Computed values

orthorhombic ZrRuNiZn [#47]; HISS; mean density of states in a window of roughly ±0.2 eV centred on EF: 0.190 states/eV per atom; mean magnitude of the group velocity on the Fermi surface: 5.312 10⁵ m/s